crystal, space group, functional, result
In2La2Ge, #63, r2SCAN meta-GGA, mean Bader charge on lanthanum atoms 1.35 e; mean Bader charge on indium atoms -0.65 e; mean Bader charge on germanium atoms -1.40 e
AcNiLiF6, #149, HSE06 hybrid DFT, calculated band gap Eg 6.54 eV